Calculated properties

MgZn4Se4Te (#44), under biaxial strain of -1.2% in the (001) plane | r²SCAN | electron effective mass m*: 0.14 m₀
LiNbO3-type ZnSnO3 (R3c) | HSE | electron effective mass m*: 0.23 m₀
C2N2Te3 (Pnma) | rVV10 | electron effective mass m*: 0.64 m₀
Ga5AlB2N8 (#156), under an applied pressure of 3 GPa | r²SCAN | electron effective mass m*: 0.32 m₀
Pb3Ti2SnO9 (#8) | AM05 (remark: doubtful) | electron effective mass m*: 1.34 m₀
C46H26Br6N8O12 (#2), under an applied pressure of 2 GPa | rVV10 (remark: doubtful) | electron effective mass m*: 4.62 m₀
CuBSSe (#9), under an applied pressure of 4 GPa | r²SCAN | electron effective mass m*: 0.42 m₀
Na3AuS2 (R32) | HSE12s | electron effective mass m*: 0.53 m₀
chalcopyrite CuGaTe2, under uniaxial strain of +0.5% in the [110] direction | HSE | electron effective mass m*: 0.10 m₀
RbPbRhF6 (#216), under an applied pressure of 4 GPa | DFT-LDA | electron effective mass m*: 0.88 m₀
SnCd3S4 (Pm) | WC | electron effective mass m*: 0.34 m₀
zincblende MgSe, under +2.25% shear between [001] and [110] | mBEEF | electron effective mass m*: 0.24 m₀
FeGe2C6P6 (P-31m) | rVV10 (remark: doubtful) | electron effective mass m*: 0.61 m₀
MgMoN2 (P63/mmc), +1% uniaxial strain along [11-20] | TASK | electron effective mass m*: 0.56 m₀
B2Al4As5P (#156) | r²SCAN+D3(BJ) | electron effective mass m*: 0.14 m₀
orthorhombic Ba2In2O5, under biaxial strain of -1% in the (001) plane | GGA-PBEsol | electron effective mass m*: 0.26 m₀
SrGaF5 (#71) | GGA-PBEsol | electron effective mass m*: 0.58 m₀
SeO2Cl2 (Fdd2) | HSE06+D3 (remark: doubtful: it relaxed to a cell whose proportions differ from the given one's by over 8%) | electron effective mass m*: 0.78 m₀
InAl3As2P2 (#156) | DFT-LDA | electron effective mass m*: 0.35 m₀
He (#229), under an applied pressure of 2 GPa | HSE06+D3 | electron effective mass m*: 1.01 m₀
C6HI2N3O6 (#5), under an applied pressure of 1.5 GPa | HSE06+D3 | electron effective mass m*: 2.88 m₀
Bi2SO5 (#1), under an applied pressure of 7.5 GPa | GGA-PBEsol | electron effective mass m*: 0.49 m₀
CuAg3Hg2Si2S8 (#1), under an applied pressure of 1.5 GPa | r²SCAN | electron effective mass m*: 0.20 m₀
LaLuCl2Br4 (#5) | r²SCAN+D3(BJ) (remark: doubtful) | electron effective mass m*: 3.51 m₀
CF3I (#64) | r²SCAN+rVV10 | electron effective mass m*: 8.84 m₀
Cd3Zn3S2Se4 (#6) | MGGAC | electron effective mass m*: 0.18 m₀
Al4InP2Sb3 (#44) | r²SCAN | electron effective mass m*: 0.40 m₀
LiBC4N4 (#215) | SCAN+rVV10 | electron effective mass m*: 2.19 m₀
CTe2 (#205) | MGGAC (remark: doubtful: the result may have an error that comes from the set-up or the analysis) | electron effective mass m*: 1.93 m₀
Rb2KAu3Bi2 (#166), under +4.5% shear between [0001] and [11-20] | GGA-PBEsol | electron effective mass m*: 0.24 m₀
AlB4N5 (#82), under uniaxial strain of -3% in the [001] direction | r²SCAN | electron effective mass m*: 0.45 m₀
Rb3TcO4 (#121) | HLE17 | electron effective mass m*: 2.79 m₀